DFT results

Q: What does r²SCAN on HSE06 geometries give for a manganese substitutional on gallium paired with a gallium-site vacancy in wurtzite GaN (P63mc) (charge -2, spin 3/2, about Cs symmetry, nucleus: Ga with 4 N at 1.94 to 1.96 Å, 3.18 Å from the atom with the most spin) (remark: may be spin-contaminated)?
A: The e²qQ/h for ⁶⁹Ga is 4.99 MHz and the N↑ − N↓ in the atom's Voronoi cell is 0.005 electrons.